- monoclinic HfO₂ (P2₁/c), nitrogen–strontium complex (N_{O}–Sr_{Hf}), charge +2, spin 1/2, on the O site with 3 Hf at a mean 2.08 Å, about C1 symmetry, nucleus: O with 1 N at 1.38 Å and 3 Hf at 2.24 to 2.37 Å, 1.38 Å from the atom with the most spin: HSE06 isotropic ¹⁷O hyperfine coupling a -13.8 MHz, axial ¹⁷O hyperfine coupling b (A∥ = a + 2b) -20.6 MHz, quadrupole coupling eQVzz/h of ¹⁷O -11.8 MHz, field-gradient asymmetry η 0.41, net spin on the atom (in its Voronoi cell) 0.104 electrons, net s spin on the atom (in its PAW sphere) 0.002 electrons
- baddeleyite (O₂Zr), gallium–nitrogen complex (Ga_{Zr}–N_{O}), charge +3, spin 1/2, on the O site with 3 Zr at a mean 2.09 Å, about C1 symmetry, nucleus: O with 1 Ga at 1.91 Å and 3 Zr at 2.21 to 2.29 Å, 2.72 Å from the atom with the most spin: PBEsol on HSE06 geometries isotropic ¹⁷O hyperfine coupling a -2.00 MHz, axial ¹⁷O hyperfine coupling b (A∥ = a + 2b) -2.55 MHz, quadrupole coupling eQVzz/h of ¹⁷O -2.13 MHz, net spin on the atom (in its Voronoi cell) 0.016 electrons
- theta-Al₂O₃, fluorine–fluorine complex (F_{O}–F_{O}), charge +1, spin 1/2, on the O site with 3 Al at a mean 1.83 Å and the O site with 3 Al at a mean 1.79 Å, about C1 symmetry, nucleus: O with 3 Al at 1.75 to 1.86 Å, 3.39 Å from the atom with the most spin: DD-PBE0 on HSE06 geometries (remark: this charge is never the stable one) isotropic ¹⁷O hyperfine coupling a -67.9 MHz, axial ¹⁷O hyperfine coupling b (A∥ = a + 2b) -6.77 MHz, quadrupole coupling eQVzz/h of ¹⁷O 3.06 MHz, net spin on the atom (in its Voronoi cell) 0.056 electrons